Simulation summary

With r2SCAN meta-GGA, we obtain for Na2HgGeSSe3 (space group Cm) a V/N of 25.8 Å³ per atom.
With PET-MAD-S 1.6 (machine-learned potential), we obtain for Ti4Si2CN (space group P-3m1) a bulk modulus B of 157 GPa.
Calculations on F₂Sr₂Te₂Zn (space group P4̄m2) with TM yield a calculated Eg (direct) of 2.017 eV.
With evGW0@r²SCAN, we obtain for O₇Si₂SrTi (space group Cmcm) (+1.5% [001] uniaxial strain, lateral dimensions fixed) a calculated Eg (direct) of 7.657 eV.
With HSE06+D3, we obtain for Pb2CdI6 (space group P-31m) a calculated Eg of 3.17 eV.
Calculations on GaSc₃Zn₂ (space group P3̄m1) (ε_biax = +1.6% in the (0001) plane, all other strains zero) with r2SCAN meta-GGA yield a minimum optical phonon frequency ω_min at the Γ point (imaginary modes negative) of 100.5 cm^-1.
With MS2, we obtain for RbZnSb (space group P63/mmc) a calculated Eg (direct) of 0.564 eV.
Calculations on MoNi₂ (space group Fd3̄m) (at the lattice parameters of NbNi₂) with PET-OMat-S (machine-learned potential) yield a minimum optical phonon frequency ω_min at the Γ point (imaginary modes negative) of 96.57 cm^-1.
With PET-OMat-S (machine-learned potential), we obtain for MgCdHg3Se5 (space group R3m) a bulk modulus B of 43 GPa.
With DFT (PBEsol), we obtain for CsRbTe (space group F4̄3m) a calculated Eg (direct) of 2.241 eV.
Calculations on LiAlS2 (space group P3m1) with AFQMC yield an atomization energy per atom of 4.240 eV atom⁻¹.
Calculations on ordered Sr₀.₅Ca₀.₅Br₂ (space group Cmmm) (at the lattice parameters of SrCaCl₄) with HSE06 hybrid DFT yield a calculated Eg (direct) of 5.743 eV.
Calculations on KN3 (space group R-3m) with mBJ yield a CBM effective mass of 1.74 m_e.
Calculations on Ga₃Mg₂Ru (space group R3̄m) (-2% equibiaxial strain in (0001)) with PBEsol+DMFT yield a maximum long-time d-shell magnetic moment in the paramagnetic phase of 0.079 μ_B, a maximum instantaneous local moment of a d shell of 1.373 μ_B and a ratio of the quasiparticle effective mass to the band mass of 1.076.
Calculations on MoRuVW (space group F4̄3m) with DFT-LDA yield a formation energy per atom of -0.06 eV atom⁻¹.
Calculations on LaPdSi (space group P63/mmc) with N12 yield a minimum optical phonon frequency ω_min at the Γ point (imaginary modes negative) of 79.44 cm^-1.